Calculated properties

formula & space group & system & method & remark & result \\
\hline
Cu$_3$Al & Pmmn, no. 59 & hop of a host Cu atom into an adjacent Cu vacancy, 2b-to-4e migration on the copper sublattice over 2.57 Å, displacement (0, -0.25, 0.5) in units of the lattice vectors, b axis longer than a & RPBE + a wind-force scattering model & the same calculation in r2SCAN missed its lab check & electron-wind coefficient K, the wind's effective charge times the resistivity (negative if pushed along the electron flow) (current along the jump) -121 μΩ cm \\
an adlayer of Cp on Si-terminated NiSi2(111) & - & 1.54 nm² cell & RPBE//rev-vdW-DF2 & not checked against measurements & mean formation energy per adsorbate (0.7 per nm², against CH4(g) and H2(g)) 6.52 eV; mean formation energy per adsorbate (1.3 per nm², against CH4(g) and H2(g)) 6.82 eV; mean formation energy per adsorbate (2.0 per nm², against CH4(g) and H2(g)) 6.87 eV; mean formation energy per adsorbate (2.6 per nm², against CH4(g) and H2(g)) 6.90 eV; mean formation energy per adsorbate (3.9 per nm², against CH4(g) and H2(g)) 6.90 eV; mean formation energy per adsorbate (5.2 per nm², against CH4(g) and H2(g)) 7.52 eV \\
the gas-phase oxidative addition RhCl(CO) + CH3OH → RhH(CH3O)Cl(CO) & - & - & ωB97X-D3(BJ) & - & reaction entropy at 298 K and 1 bar -163.4 J/(mol K); zero-point contribution to the reaction enthalpy -4.0 kJ/mol \\
polar orthorhombic (Pca21) ZrO2 with Y on 6.25% of the cation sites and compensating vacancies on 1.56% of the O sites & - & (111) film at -2% biaxial strain, one quasi-random Zr30Y2O63 cell & r2SCAN+rVV10 & - & density 6.069 g/cm³; effective polar phonon frequency 308 cm-1 \\